Compound, Symmetry, System, Theory, Remark, Result
the reaction CH2CCH2* → CH2CCH* + H* on Mo(321), -, -, optB88-vdW//rev-vdW-DF2, not checked against measurements, ΔrE for separately adsorbed species -0.81 eV
amorphous In-Zn oxide (In:Zn = 1:5), -, "O atom (bonded to 1 In and 3 Zn; 3.16 Å from the defect) at interstitial H (charge -1; as H on metal; nearest metals Zn at 1.7 Å, Zn at 1.9 Å, In at 2.5 Å, Zn at 2.6 Å and Zn at 2.7 Å)", LAK on r²SCAN geometries, such values missed their lab check; a learned potential made the glass; usually not the lowest form at this charge, NQCC C_Q for ¹⁷O 1.91 MHz
saturated AlN(10-10) with one Al–NH2 bond per topmost Al and one N–H bond per topmost N, -, "band of the free N-H stretch of hydrogen-bonded NH2 bonded to Al (one mode per cell) at the reacting site after the step N-H* + HfCl4 → N-HfCl3* + HCl, 0.9 nm² cell", PBEsol, "not checked against measurements; the product may have lower forms; rough, from few k-points", total in-plane IR intensity per cell (both components added) 14 km/mol
β-Si3N4, P63/m, "Al on Si's site next to a vacancy of N, in its lowest form at each charge", r2SCAN, not checked against measurements, (0/-1) thermodynamic transition level above the valence band edge 2.91 eV; pressure coefficient of the energy separation from the VBM up to the (0/-1) level 13 meV/GPa; pressure coefficient of the energy separation from the (0/-1) level up to the CBM 2 meV/GPa
F-terminated α-cristobalite SiO2(101) (4.9 F/nm²), -, "O atom (bonded to O and Si of the surface) of adsorbed atomic O, coverage 0.61 per nm²", r²SCAN+rVV10, a bond of the surface opens, d(O_ads–O_surf) 1.49 angstrom; O(adsorbate)-Si(surface) bond distance 1.65 angstrom; height h above the top non-H atom of the adsorbate-free slab -1.1 angstrom
interstitial nitrogen within the layer of free-standing single-layer 2H-WS2, -, -, HSE06, "the same atoms are lower as another defect; such sites, shapes and spins missed their lab check", "total spin magnetization for charge state +1 0.0 μ_B; nearest-neighbour N–W distance in charge state +1 1.98 angstrom; Bader partial charge on the N atom, cell charge +1 -0.99 e; total spin magnetization for charge state 0 1 μ_B; nearest-neighbour N–W distance in charge state 0 1.96 angstrom; Bader partial charge on the N atom, cell charge 0 -1.11 e"
electron-impact fragmentation of SnOCl gas into the cation SnCl⁺ and the atomic anion O⁻, -, -, r²SCAN-D4//ωB97X-D3(BJ), not checked against measurements, thermodynamic threshold (T = 0 K) 9.32 eV
gas-phase reaction Ta(NEtMe)5 + H2S → Ta(NEtMe)4(SH) + HNEtMe, -, -, ωB97M(2)//PBE0-D3(BJ), not checked against measurements, reaction enthalpy at 298 K -35.1 kJ mol⁻¹
low-density non-crystalline InGaZnO4 (mass density 5.24 g/cm³), -, "O atom (neighbours Zn at 1.91 Å (which has 3 O), Ga at 1.91 Å (3 O), Zn at 1.92 Å (4 O), Zn at 2.11 Å (4 O); 2.74 Å from the defect) at an O vacancy (charge 0; the missing O was bonded to 1 In, 1 Ga and 1 Zn; nearest metals In at 1.4 Å, Ga at 1.4 Å, Zn at 2.6 Å, Zn at 3.4 Å and Zn at 3.5 Å)", HSE06 ΔSCF on r²SCAN geometries, not checked against measurements; a learned potential made the glass, O 1s binding energy relative to the average for oxygen in the defect-free film 0.37 eV
O vacancy in amorphous In–Ga–Zn–O with a cation ratio In:Ga:Zn of 5:1:3, -, 168-atom sample no. 4, DD-PBE0, a learned potential made the glass; not checked against measurements; corrected for the glass's own relaxation, "(+2/0) charge transition level below the conduction band minimum, between the most stable site of each charge state -0.15 eV"
clean α-Al2O3(0001) surface, -, "ordered monolayer of the thiol C6HF5S (R-SH → RS* + H*, R = pentafluorophenyl, H* on a surface anion), 2.04 molecules per nm², 2 per cell", r²SCAN+rVV10 on rev-vdW-DF2 geometries, "this kind of calculation missed its lab check; such changes were mostly too negative; a surface atom has sunk, which raises the work function, and another form may be as low", WF shift vs. uncoated substrate (flat-band vacuum-level step) 1.09 eV
molybdenum adatom on palladium (100), -, -, transition-state theory on RPBE with PBEsol's prefactor, "the same calculation in r2SCAN+rVV10 missed its lab check on barriers; the adatom is metastable, as it's lower once it enters or rearranges the surface; the program warned about an electronic state; functionals disagree on its spin; the slab's magnetism may be an artefact", "rate constant k_hop(25 °C) per path, easiest direction 5.1e-14 s⁻¹; rate constant k_hop(100 °C) per path, easiest direction 8.7e-09 s⁻¹; rate constant k_hop(250 °C) per path, easiest direction 0.0080 s⁻¹; rate constant k_hop(400 °C) per path, easiest direction 16 s⁻¹"
intermediate in the aqueous cleavage of the Ge-H bond of Ge(GeH3)3-H (a cluster model of germanium) by OH⁻, -, "3 further explicit waters, etchant at 1 mol/L, direct path with no adduct; at this point: with the bond broken and a new group on the center", B3LYP-D4/C-PCM, -, internuclear distance of the scissile Ge–H bond to the leaving group 3.570 angstrom; new-bond length d(Ge–O) 1.841 angstrom; angle between the newly formed bond and the leaving-group bond 39 °
"H-passivated Si(001)-2×1, except at the reaction site, with a single Ga atom in the closest non-bonded top-layer site of the same type", -, "reaction Si2H6(g) → SiH3* + SiH3* (dissociative adsorption) at the two atoms of one dimer (bare Si and bare Si), no H on Ga, 2.36 nm² cell", transition-state theory on rev-vdW-DF2//r²SCAN+rVV10, r2SCAN+rVV10 missed its lab check on barriers, "log₁₀ of the rate of crossing the barrier from the gas, per free site, in s⁻¹, at p = 1 Torr and T = 400 °C 1.2; log₁₀ of the rate of crossing the barrier from the gas, per free site, in s⁻¹, at p = 1 Torr and T = 600 °C 1.4; log₁₀ of the rate of crossing the barrier from the gas, per free site, in s⁻¹, at p = 1 Torr and T = 800 °C 1.6; log₁₀ of the rate of crossing the barrier from the gas, per free site, in s⁻¹, at p = 1 Torr and T = 1000 °C 1.8; log₁₀ of the first-order rate constant for reaction from the adsorbed state, in s⁻¹, at 400 °C 7.9; log₁₀ of the first-order rate constant for reaction from the adsorbed state, in s⁻¹, at 600 °C 8.9"
(111) nickel disilicide surface, Fm-3m, outer planes as cut: Si/Ni/Si/Si at depths of 0.0/0.8/1.6/3.1 Å, RPBE//rev-vdW-DF2, not checked against measurements, surface energy γ 0.88 J/m²
gas-phase silylation reaction Al(CH3)3 + SiH4 → Al(SiH3)(CH3)2 + CH4, -, -, CCSD(T)//ωB97X-D3(BJ), not checked against measurements, enthalpy of reaction at 298 K -2.9 kJ mol⁻¹
H_i in a-In-Ga-O (In:Ga = 1:5), -, "180-atom sample no. 3, Fermi level at the conduction band minimum, against ½H2", HSE06 (relaxed in HSE06), a learned potential made the glass; not checked against measurements, "defect formation energy at the lowest-energy site, q = +1 -1.02 eV; formation energy at the energetically preferred site for net charge -1, taking only the hydride form for the -1 state 0.70 eV"
wurtzite ZnO, P63mc, "Pt on Zn's site, charge +2, spin 1, about C3v symmetry, nucleus: Pt with 5 O at 2.00 to 2.03 Å, part of the defect and with the most spin", DD-PBE0 on HSE06 geometries, "transition-metal guests' couplings missed their lab check; the ground state is unsure; the orbital term is left out, and may be large", anisotropic ¹⁹⁵Pt hyperfine coupling constant b (A∥ = a + 2b) -276 MHz
I_S in free-standing monolayer 2H-MoS2, -, -, r²SCAN+rVV10, not checked against measurements, formation energy of the neutral defect relative to solid I and α-S 2.35 eV
bare RuAl(110), -, "O atom (bonded to H and C, and to Ru of the surface) of intact adsorbed CF3COOH, coverage 1.00 per nm²", r²SCAN ΔSCF on r²SCAN+rVV10 geometries, "its lab check passed, but had no case like this", "O 1s BE (vs. EF, one-point calibration to experiment) 533.40 eV"
dissociation of adsorbed N2H4 into 2 adsorbed NH2 on Rh(111) at an acac precoverage of 1.3 nm⁻², -, "1.57 nm² cell, acac: acetylacetonate", RPBE//rev-vdW-DF2, not checked against measurements, ΔrE for separately adsorbed species -1.04 eV
the reaction Ir(C2H4)2(Cp)* → Ir(C2H4)(Cp)* + C2H4* on Al/Ir-terminated IrAl(110), -, -, RPBE//rev-vdW-DF2, this method puts whole depositions too far uphill, ΔrE for separately adsorbed species -1.29 eV
gas-phase reaction [Ge(NMe2)2]2 → 2 Ge(NMe2)2, -, -, ωB97M(2)//PBE0-D3(BJ), not checked against measurements, Δ_dissH(298 K) 86.6 kJ mol⁻¹
"clean NiSi(010) (Pnma setting, b the shortest axis)", -, "N atom (bonded to H and 2 C, and to Si of the surface) of intact adsorbed HNEt2, coverage 0.89 per nm²", PBEsol ΔSCF on r²SCAN+rVV10 geometries, "not checked against measurements; the thin slab distorts; the surface is metastable, as it has a lower form", "core-level N 1s binding-energy shift (relative to N bonded to H and 2 C in gaseous HNEt2, after adding the adsorbate-free surface's work function) 0.91 eV"
gaseous Zr(C6H7N2)2(NMe2)2 (C6H7N2 has SMILES CN=c1cccc[n-]1), -, "from the crystal with space group Fdd2, 2 formula units per primitive cell, hypothetical packing copied from the Ti analogue", rev-vdW-DF2, -, net dipole moment 1.06 D; mean r(Zr–N) 2.221 angstrom
CsCl-type AgZn, -, -, r²SCAN with spin–orbit coupling, not checked against measurements, dimensionless electron–phonon coupling λel-ph 0.404; electron–phonon transport coupling parameter 0.438; logarithmic average phonon frequency ω_log 9.02 meV
reaction Ti(CH3)2Cp2(g) + 4 SiHCl3(g) + 4 H2(g) → TiSi2(s) + 2 SiCl4(g) + 6 C2H4(g) + 4 HCl(g), -, -, RPBE//rev-vdW-DF2, "this method missed its lab check, putting depositions too far uphill", electronic reaction energy ΔEr 2.72 eV; Gibbs free energy change at 200 °C for gaseous reactants and products each at 1 bar 0.63 eV; Gibbs free energy change at 300 °C for gaseous reactants and products each at 1 bar 0.11 eV; Gibbs free energy change at 400 °C for gaseous reactants and products each at 1 bar -0.38 eV
amorphous Ta2O5 with 4.7 OH per 100 Å² of surface, -, "reaction [C2H3O2]H* + Hf(NMe2)4 → [C2H3O2]Hf(NMe2)3* + HNMe2 (Hf(NMe2)4 = tetrakis(dimethylamido)hafnium) at a full inhibitor layer of acetic acid (bound by AcOH + OH* → C2H3O2* + H2O; 3.9 per nm²), less one molecule per cell,, 1.27 nm² cell, gas at 10 Pa", transition-state theory on optB88-vdW//r²SCAN+rVV10, not checked against measurements; one patch of a glass that a learned potential made; the slab has a lower form; with estimated vibrations, "log₁₀ of the net reaction rate per surface site (s⁻¹) at 150 °C, side reactions ignored 4.1; log₁₀ of the net reaction rate per surface site (s⁻¹) at 250 °C, side reactions ignored 3.9; log₁₀ of the net reaction rate per surface site (s⁻¹) at 350 °C, side reactions ignored 2.5"
clean m-ZrO2(-111), -, "surface Zr atom (bonded to H and 6 O; 0.8 Å below the adsorbate-free surface's top heavy atom) beside reacted SiH4 (split into SiH3 (on O) and H (on Zr)), coverage 0.75 per nm²", HSE06 ΔSCF on r²SCAN+rVV10 geometries, "its lab check passed, but had no case like this; other products may be lower; less sure for a transition metal in a compound", Zr 3d5/2 CLS relative to the substrate component -0.61 eV
Zr* adlayer on Si-terminated ZrSi2(021) (cell axes c < a < b), -, 0.92 nm² cell, RPBE//rev-vdW-DF2, "not checked against measurements; the surface itself rearranges; at best metastable in rev-vdW-DF2; may be far too high, as forms that rebuild the surface were set aside", "average formation energy per adsorbate at a coverage of 13.1 nm⁻², relative to bulk Zr 0.00 eV"
first intermediate in the aqueous cleavage of the Si-N bond of Si(NH2)2-NH in the ring Si(NH2)2NH(SiH2NH)2 (a cluster model of silicon nitride) by H3PO4, -, "3 further explicit waters, etchant at 1 mol/L, associative path; at this point: adduct", ωB97M-V/SMD//B3LYP-D4, -, Wiberg index of the scissile Si–N bond to the leaving group 0.67; IAO-derived charge of the silicon center 1.71 e; intrinsic atomic orbital (IAO) charge of the departing nitrogen -1.16 e; Wiberg bond order of the new Si–O bond 0.48
amorphous indium-zinc oxide (1:3 In:Zn), -, "O atom (bonded to 2 In and 2 Zn; 2.68 Å from the defect) at interstitial H (charge -1; as a hydroxyl; nearest metals Zn at 2.6 Å, In at 2.7 Å, In at 2.8 Å, Zn at 2.9 Å and Zn at 2.9 Å)", HSE06 on r²SCAN geometries, "such values missed their lab check; a learned potential made the glass; it may ionize in a larger cell; metals trap two of the electrons, and in HSE06 such forms are almost never as stable as charge +1", NQCC C_Q for ¹⁷O 3.60 MHz